formula  symmetry  system  method  remark  substitution energy [eV]
Li2Mg2BiAs  P-4m2  In substituting for Mg, 1 in 8  r2SCAN  -  1.55
ZrMo2B4  C2/m  Ta substituting for Mo, 1 in 10  PET-OMat-S (machine-learned potential)  -  -0.81
Bi4As2Se3  P-3m1  Sn substituting for As, 1 in 8  PET-MAD-S 1.6 (machine-learned potential)  doubtful: it includes the strain energy of another functional's geometry  1.10
ZrGe2N4  R3m, rhombohedral  substitutional In impurity at the Ge site (3-fold site), 1 out of 8  PET-OMat-S (machine-learned potential)  -  1.07